With r2SCAN+D3(BJ), we obtain for AgAuN4Te2 (P-1) (remark: doubtful: the cell and its end members may not have kept one structure) a ΔE_mix vs. P-1 AuN₂Te and P-1 AgN₂Te of 19.17 meV/atom.